Calculated properties

We ran SevenNet-l3i5 (machine-learned potential) on Sr$_4$TeSe$_3$ (R-3m) and found that its volume per atom is 32.9 Å^3/atom.

When Sc$_6$CoRu$_3$Ni$_2$ (I4mm) is calculated with LDA (remark: doubtful: it includes the strain energy of another functional's geometry), the mixing energy relative to Sc$_3$Ru$_2$Ni and Sc$_3$Co$_2$Ni in the P4/mmm structure is -12.07 meV atom⁻¹.

When LuAgSe$_2$ (P2/m) is calculated with PET-OMat-S (machine-learned potential), the lowest zone-center optical phonon frequency (negative if imaginary) is 28.64 1/cm.

When InAlP$_2$ (I-42d) (+3% biaxial strain in the (001) plane) is calculated with GFN1-xTB (tight binding), the E$_{strained}$ − E$_{unstrained}$ is 11.61 meV atom⁻¹ and the direction-averaged in-plane stress σ$_{ip}$ (positive for tension) is 2.537 GPa.

We ran HSE06 on wurtzite BP (P63mc) (remark: doubtful: it includes the strain energy of another functional's geometry) and found that its ΔE$_f$ is -0.48 eV atom⁻¹. As measured, BP (cubic, F-43m) has a formation enthalpy of -27.6 kcal/mol (298 K).

We ran r2SCAN+SOC on Zn$_2$Al (C2/m) (on the lattice of Au2Al) and found that its density of electronic states g(E) within roughly 0.2 eV on either side of the Fermi level is 0.330 states/eV per atom.

When Ba$_2$Ag$_2$S$_2$Se (C2/m) (+3% biaxial strain in the (001) plane, other dimensions held) is calculated with PBEsol (remark: without LO-TO splitting), the highest phonon wavenumber at q = 0 (without LO–TO splitting) is 218 1/cm.

We ran r2SCAN on TiNbGaAl (Pmmm) (remark: without LO-TO splitting) and found that its highest phonon wavenumber at q = 0 (without LO–TO splitting) is 333 1/cm.